Q: What does r2SCAN + T-matrix and Boltzmann transport give for a C substitutional on As in GaAs (gallium monoarsenide) (q = -1, no scattering by free electrons or holes) (remark: this method missed its lab check on dopants that give free carriers; the defect's scattering is probably a little low)?
A: The phononic thermal conductivity at 300 K with 1 × 10¹⁷ defects per cubic centimeter is 42.5 W/m·K, the k$_L$ (300 K, defect conc. 1e18 cm⁻³) is 42.3 W/m·K, the lattice thermal conductivity at 300 K for a defect concentration of 1 × 10¹⁹ cm⁻³ is 40.2 W/m·K, the phonon thermal conductivity at 300 K and a defect density of 1 × 10²⁰ cm⁻³ is 30.4 W/m·K and the κ$_L$ at 300 K with 1 × 10²¹ defects/cm³ is 15.3 W/m·K.

Q: What does RPBE ΔSCF on r2SCAN+rVV10 geometries give for a Mo atom (in F5Mo; bonded to 5 F, and to Rh of the surface) of the adsorbed product of the step MoF6 → MoF5* + F* on adsorbate-free Rh(111) (at a coverage of 1.01/nm²) (remark: not checked against measurements; the product may have lower forms; less sure for a transition metal in a compound)?
A: The ΔE$_B$(Mo 3d5/2) relative to Mo bound to 6 F in MoF$_6$(g), with the adsorbate-free work function φ added to the Fermi-referenced E$_B$ is -7.70 eV.

Task: estimate the r2SCAN ΔSCF result for an O atom (neighbours Ga at 1.82 Å (which has 4 O), Zn at 1.94 Å (4 O), In at 2.13 Å (5 O); 2.5 Å from the defect) at interstitial H (charge -1; as H on metal; nearest metals Zn at 1.7 Å, In at 1.9 Å, Zn at 2.5 Å, Ga at 3.0 Å and In at 3.1 Å) in non-crystalline In–Ga–Zn oxide with [In]:[Ga]:[Zn] = 3:1:1 (remark: not checked against measurements; a learned potential made the glass; usually not the lowest form at this charge; without the cell's charged background, about 0.2 eV higher per unit of positive charge).
Answer: XPS chemical shift ΔE$_b$ of the O 1s level relative to its mean in the defect-free film -0.19 eV

Q: What does rev-vdW-DF2 give for the O$_2$/Co(0001) adsorption system (remark: this method missed its lab check; some starts fell apart, so it may be short-lived)?
A: The ΔE$_{ads}$ (negative for stable adsorption) is -0.83 eV and the reaction energy of formation from gaseous H$_2$O and gaseous H$_2$ is 4.02 eV.

Task: estimate the detailed balance with unit sticking on optB88-vdW//rev-vdW-DF2 result for cyclo[CH(CH2CH3)CH2CH2CH2CH2] adsorbed on Si-terminated CoSi2(111) (remark: the same calculation in rev-vdW-DF2 missed its lab check on binding energies).
Answer: log10 of the rate constant for desorption in s⁻¹ at 200 °C 10.1, log10 of the rate constant for desorption in s⁻¹ at 300 °C 11.2 and log10 of the rate constant for desorption in s⁻¹ at 400 °C 11.9

Task: estimate the scalar-relativistic r2SCAN result for the O–Kr pair (neutral atoms, isolated) (Φ = V/V$_C$, with V$_C$ the bare-nucleus Coulomb repulsion, lowest electronic state found) (remark: not checked against measurements).
Answer: screening function at an interatomic distance of 0.15 Å 0.348, screening function at an interatomic distance of 0.2 Å 0.269, screening function at an interatomic distance of 0.25 Å 0.217, screening function at an interatomic distance of 0.3 Å 0.172, screening function at an interatomic distance of 0.35 Å 0.137 and screening function at an interatomic distance of 0.4 Å 0.110

Q: What does r2SCAN give for Rh on Ru's site at the top of the slip by 1/3[-12-10] on (10-10) in Ru (space group P63/mmc) (remark: not checked against measurements; the reference site may not be converged)?
A: The E$_{seg}$ at the site nearest the fault plane, negative for binding is -0.116 eV.

Q: What does transition-state theory on HSE06-D3(BJ)//r2SCAN+rVV10 give for the reaction O-AlBr2* + H → O-AlBr* + HBr (ligand's removal by a hydrogen atom; following O-H* + AlBr3 → O-AlBr2* + HBr; the grafted Al is bonded to one O and one OH of the surface) on hydroxylated α-cristobalite SiO$_2$(101) (single silanols, 4.9 OH/nm²) (calculated in a cell of 1.63 square nanometers) (remark: not checked against measurements; the products lie above the transition state)?
A: The log10 of the reaction rate per free site (s⁻¹) from the gas phase at 1 Torr and 100 °C is -5.2, the log10 of the reaction rate per free site (s⁻¹) from the gas phase at 1 Torr and 200 °C is -3.1, the log10 of the reaction rate per free site (s⁻¹) from the gas phase at 1 Torr and 300 °C is -1.7 and the log10 of the reaction rate per free site (s⁻¹) from the gas phase at 1 Torr and 400 °C is -0.7.

Q: What does transition-state theory on r2SCAN+rVV10 give for the reaction MoOCl4 → MoCl4* + O* at a full inhibitor layer of 3-hexyne (bound by hexyne → C6H9* + ½ H2; 3.3 per nm²) on clean molybdenum (110) surface (10 Pa gas pressure, 1.54 nm² cell) (remark: not checked against measurements; from a constrained structure, not a true saddle; with estimated vibrations)?
A: The log10(k$_{rev}$/s⁻¹) at 400 °C is 10.3.

Q: What does scalar-relativistic PBE0 give for an isolated pair of neutral H and Cr atoms (lowest electronic state found, relative to the separate atoms) (remark: not checked against measurements)?
A: The interaction energy at a separation of 0.05 Å is 4865.1 eV, the interaction energy at a separation of 0.07 Å is 3093.4 eV, the interaction energy at a separation of 0.1 Å is 1840.3 eV, the interaction energy at a separation of 0.125 Å is 1303.1 eV, the interaction energy at a separation of 0.15 Å is 971.9 eV and the interaction energy at a separation of 0.2 Å is 594.1 eV.

Q: What does r2SCAN give for MoSi$_2$ (moly disilicide) (space group I4/mmm, tetragonal) (C11b-type, stress-relaxed (110)[1$\bar{1}$1] shear, constant hydrostatic P = 8 GPa, stress and strain referenced to the unsheared crystal at P)?
A: The enthalpy of deformation (1.4% strain in shear) is 1.7 meV/atom, the enthalpy of deformation (3.5% strain in shear) is 10.3 meV/atom, the enthalpy of deformation (7% strain in shear) is 40.9 meV/atom, the enthalpy of deformation (10.5% strain in shear) is 90.3 meV/atom, the enthalpy of deformation (14% strain in shear) is 156.3 meV/atom and the enthalpy of deformation (17.5% strain in shear) is 235.8 meV/atom.

Task: estimate the DD-PBE0 result for the F_O defect in a-Ga-Zn-O (Ga/Zn = 1/1) (at an O site with original Ga–O bond lengths of 1.88, 1.88 and 1.97 Å, E$_F$ at the CBM, referenced to ½F$_2$ and ½O$_2$) (remark: a learned potential made the glass; not checked against measurements; one site in one model).
Answer: formation energy in charge state +1 1.06 eV and formation energy in charge state -1 0.17 eV

Q: What does transition-state theory on HSE06-D3(BJ)//r2SCAN+rVV10 give for the reaction N-H* + SiH4 → N-SiH3* + H2 on amorphous Si$_3$N$_4$ surface with 4.3 NH$_2$ nm⁻² and 4.3 NH nm⁻² (10 Pa gas pressure, 1.16 nm² cell) (remark: r2SCAN+rVV10 missed its lab check on sticking probabilities; its edge-sharing tetrahedra may be unusually reactive; one patch of a glass that a learned potential made; the saddle may be that of another motion; the slab has a lower form)?
A: The activation energy for reaction out of the adsorbed state from the Arrhenius equation at 250 °C is 1.44 eV, the log10(k/s⁻¹) from the adsorbed state at 250 °C is -2.9, the log10(k$_{rev}$/s⁻¹) at 250 °C is -8.0 and the log10 γ (γ = reaction probability per collision) at 250 °C is -14.0.

Task: estimate the r2SCAN + spin-orbit coupling + Boltzmann transport result for SrPd5 (space group P6/mmm) (remark: the same calculation in r2SCAN missed its lab check).
Answer: ρ$_{ph}$ along the a axis at 673 K 55.5 μΩ·cm, ρ$_{ph}$ along the c axis at 673 K 42.2 μΩ·cm and orientationally averaged phonon-limited resistivity at 673 K 50.2 μΩ·cm

Q: What does ωB97M(2)//PBE0-D3(BJ) give for the gas-phase reaction MoO2H2 → MoO2H + H (remark: not checked against measurements)?
A: The bond dissociation enthalpy at 298 K is 299.0 kJ mol⁻¹.

Q: What does r2SCAN give for layered hexagonal (held flat) Al0.75Sc0.25N with Si on 18.8% of the cation sites and compensating vacancies on 6.25% of the cation sites (stress-free, one quasi-random Al24Sc12Si9N48 cell) (remark: not checked against measurements)?
A: The energy above the wurtzite phase is 137.8 meV per formula unit.

Q: What does rev-vdW-DF2//r2SCAN+rVV10 give for the reaction Co(py)2* + 2 Cl* → CoCl2(py)2(g) (py = pyridine) at the added Co atom (originally bonded to 4 Cl) on CoCl2(10-14) with one added CoCl2 unit (1.49 nm² cell) (remark: not checked against measurements)?
A: The E$_{des}$ of the etch product is 1.44 eV.

Q: What does RPBE on rescaled rev-vdW-DF2 geometries give for outward diffusion of H at the Cu(111) surface (2.0 H atoms/nm², from its most stable site up to 2.15 Å deep to that on the surface)?
A: The energy barrier for the entire pathway, neglecting zero-point vibrational energy is 0.03 eV.

Q: What does r2SCAN give for an isolated [100] wire in vacuum, 1.03 nm in diameter, of Al (aluminium) (space group Fm$\bar{3}$m, cubic) (21 atoms per period)?
A: The density of states at the Fermi level is 0.664 states/(eV atom).

Task: estimate the r2SCAN-D4//ωB97X-D3(BJ) result for the gas-phase ion-pair formation e⁻ + SnMe3(CH2SiMe3) → SnMe2(CH2SiMe3)⁺ + CH3⁻ + e⁻ (remark: not checked against measurements).
Answer: thermodynamic threshold (T = 0 K) 8.84 eV

Q: What does r2SCAN+rVV10 give for wurtzite GaN with Mg on 16.7% of the cation sites and Ge on 16.7% of the cation sites (stress-free, one quasi-random Ga32Mg8Ge8N48 cell) (remark: not checked against measurements)?
A: The kt² is 2.3 %.

Task: estimate the TASK on r2SCAN geometries result for Ge (Fd-3m) with N on 0.463% of the Ge sites (2.0×10²⁰ cm⁻³) (periodic array of neutral dopants, at the undoped r2SCAN lattice, no spin-orbit coupling, conduction band edge taken at L) (remark: not checked against measurements; the band edge that is followed isn't the host's outermost in this method).
Answer: calculated dopant-induced band-gap change ΔE$_g$ between host-derived band edges 0.044 eV

Q: What does r2SCAN on r2SCAN+rVV10 geometries give for a surface Zn atom (bonded to 3 O, and to O of the adsorbate; 1.0 Å below the adsorbate-free surface's top heavy atom) beside reacted CO2 (turned into CHO3 (with OH from the slab, on In and Zn)) on amorphous InGaZnO$_4$ with a surface OH density of 6.9 nm⁻² (at a coverage of 0.86/nm²) (remark: one small patch, and a learned potential made the glass; the surface is metastable, as it has a lower form; other products may be lower)?
A: The ground-state QTAIM charge of Zn is 1.32 e and the Q$_{Bader}$ of Zn (final state, incl. core-hole charge) is 1.92 e.

Task: estimate the a collision-limit estimate on ωB97M(2)//PBE0-D3(BJ) result for the gas-phase reaction Ti(iBu)Cl3 → TiCl3 + iBu (remark: not checked against measurements).
Answer: common logarithm of an upper bound on the high-pressure-limit rate constant in s⁻¹ at 200 °C -4.3, common logarithm of an upper bound on the high-pressure-limit rate constant in s⁻¹ at 300 °C 0.0 and common logarithm of an upper bound on the high-pressure-limit rate constant in s⁻¹ at 400 °C 2.9

Q: What does PBE0-D3(BJ)//ωB97X-D3(BJ) give for the gas-phase dissociation Hf(MeCp)(NMe2)2 → Hf(MeCp)(NMe2) + NMe2 (remark: not checked against measurements; a ground state's spin is unsure)?
A: The D_0 is 3.89 eV.

Task: estimate the r2SCAN on r2SCAN+rVV10 geometries result for a C atom (in C7H12NOZr; bonded to H, 2 C and Zr; one of 5 alike) of the adsorbed product of the step O-Zr(C5H5)(NMe2)2* + H2O → O-Zr(C5H5)(NMe2)(OH)* + HNMe2 (earlier: ZrCp(NMe2)3 binds at O-H and loses NMe2 as HNMe2) on ZrO$_2$($\bar{1}$11) (monoclinic, hydroxylated, bridging OH at 4.5 nm⁻²) (at a coverage of 0.75/nm²) (remark: the product may have lower forms).
Answer: ground-state QTAIM charge of C -0.20 e, Q$_{Bader}$ of C (final state, incl. core-hole charge) -1.28 e, increase in the adsorbate's Bader electron population with the core hole (an overestimate of the charge transfer) 0.20 and spread of the C 1s initial-state shifts across like atoms (highest minus lowest) 0.11 eV

Task: estimate the ωB97M-V/SMD//B3LYP-D4 result for the aqueous cleavage of the Si-N bond of Si(OPO(OH)2)(OH)2-NHSiH3 (a cluster model of nitride in phosphoric acid) by acid hydrolysis with H3O⁺ (extra explicit waters: 3, etchant: 1 M, mechanism: associative) (remark: this method missed its lab check).
Answer: electronic energy of the pre-reaction complex with respect to the separated reactants -64.6 kJ mol⁻¹, electronic energy of the Si–O bond-forming first transition state with respect to the separated reactants -58.4 kJ mol⁻¹, E$_{el}$(INT1, adduct) − E$_{el}$(separated reactants) -83.2 kJ mol⁻¹, electronic energy of the second transition state (hydrogen transfer) with respect to the isolated reactants -70.8 kJ mol⁻¹, ΔE$_{elec}$ of INT2 (adduct) vs. separated reactants -91.6 kJ mol⁻¹ and E$_{elec}$(TS3, Si–N cleavage) − ΣE_elec(isolated reactants) -58.4 kJ mol⁻¹

Q: What does transition-state theory on rev-vdW-DF2//r2SCAN+rVV10 give for bis(cyclopentadienyl)dihydridomolybdenum adsorbed on a full inhibitor layer of butanethiol (bound by BuSH → C4H9* + S* + ½ H2; 2.7 per nm²) on clean tungsten (110) surface (10 Pa gas pressure, 1.48 nm² cell) (remark: not checked against measurements; with estimated vibrations)?
A: The log10(θ) at adsorption-desorption equilibrium for the intact molecule, 250 °C, reactions ignored is -7.8.

Task: estimate the ωB97M-V//ωB97X-D3(BJ) result for gaseous Y(MeCp)3 (name: tris(methylcyclopentadienyl)yttrium) (remark: more diffuse functions might bind the anion more).
Answer: Y 4d contribution to the orbital occupied by the extra electron at the optimized anion geometry 53 %, C 2p contribution to the orbital occupied by the extra electron at the optimized anion geometry 17 %, Y 5s contribution to the orbital occupied by the extra electron at the optimized anion geometry 17 %, proportion of the added electron's orbital lying outside the occupied shells of the free atoms at the optimized anion geometry 11 % and root-mean-square radius of the excess electron's orbital at the optimized anion geometry 2.4 angstrom

Task: estimate the r2SCAN on r2SCAN+rVV10 geometries result for the reaction Si-N + NH3 → Si-NH2 + H-N of one molecule with one Si-N bond in Si-rich hydrogenated amorphous silicon nitride (a-SiN:H, 13 at.% H, Si$_{52}$N$_{56}$H$_{16}$ supercell) (lowest value found among bonds of this type) (remark: the same calculation in r2SCAN+rVV10 missed its lab check on reaction energies; the glass is a bond-switching model).
Answer: ΔE$_{rxn}$ (vs. free molecule + empty glass, negative = favourable) -0.54 eV

Task: estimate the HSE06-D3(BJ)//r2SCAN+rVV10 result for the reaction Si-H* + SiH3Cl → Si-SiH3* + HCl on Si(110) surface with each topmost Si atom capped by one hydrogen atom (cell footprint 1.25 nm²) (remark: not checked against measurements).
Answer: adsorbed-product state energy with respect to the isolated reactants 0.35 eV, reaction energy to the fully separated products, referenced to the separated reactants 0.52 eV and product desorption energy 0.18 eV

Task: estimate the PBEsol + defect scattering theory result for W on Al's site in IrAl (space group Pm-3m) (remark: not checked against measurements; may not be converged with the cell's size; spin-orbit coupling would change it).
Answer: specific residual resistivity (dilute limit) 54.8 μΩ cm per at.%